α-Ga2O3, C substituting for O; r²SCAN; Bader charge on C for defect charge state q = +6 2.35 e
cristobalite-like GeSe2 (No. 122), C substituting for Se; r²SCAN+rVV10; Bader charge on C for defect charge state q = +2 -0.90 e; Bader charge on C for defect charge state q = +1 -0.96 e
YAG (Y3Al5O12) (No. 230), C substituting for Y; r²SCAN (remark: this charge state isn't settled); Bader charge on C for defect charge state q = -4 -0.98 e